Simulation summary

Formula	Space group	Method	Bulk modulus [GPa]
NdFe₂SiC	Cmcm	PBE	150